Simulation summary

1. GaB2N2As (No. 156), at 10 GPa: DFT-PBE electronic DOS in a window of about ±0.2 eV centered on the Fermi energy 0.048 states/eV per atom
2. ScReC2 (P63/mmc): BLYP electronic DOS in a window of about ±0.2 eV centered on the Fermi energy 0.059 states/eV per atom
3. ZrTiSi2 (Pmmn), at 4 GPa: DFT-PBE electronic DOS in a window of about ±0.2 eV centered on the Fermi energy 0.388 states/eV per atom
4. NaAgB2Te4 (No. 97): DFT-PBEsol (remark: doubtful) electronic DOS in a window of about ±0.2 eV centered on the Fermi energy 0.089 states/eV per atom
5. titanium monosilicide (TiSi) (No. 65), (001) plane strained biaxially by +1.5%: DFT-PBE electronic DOS in a window of about ±0.2 eV centered on the Fermi energy 0.621 states/eV per atom, ⟨σ∥⟩ (tension positive) 2.706 GPa
6. RuFeNiAl (No. 216): DFT-PBE electronic DOS in a window of about ±0.2 eV centered on the Fermi energy 0.785 states/eV per atom, Fermi-surface average of vF 2.453 10⁵ m/s, spin polarization P close to the Fermi level -63.69 %, largest atomic spin magnetic moment 2.985 μ_B
7. WReS4 (No. 187): rev-vdW-DF2 electronic DOS in a window of about ±0.2 eV centered on the Fermi energy 0.575 states/eV per atom, spin polarization P close to the Fermi level 12.05 %, largest atomic spin magnetic moment 0.313 μ_B
8. ScZrVMn (Pmmm), +4.5% shear strain between [100] and [010]: DFT-PBEsol (remark: not the ground state) electronic DOS in a window of about ±0.2 eV centered on the Fermi energy 1.388 states/eV per atom, Fermi-surface average of vF 2.353 10⁵ m/s, spin polarization P close to the Fermi level -31.87 %, largest atomic spin magnetic moment 1.726 μ_B, strain energy per atom 3.908 meV/atom, shear stress 1.759 GPa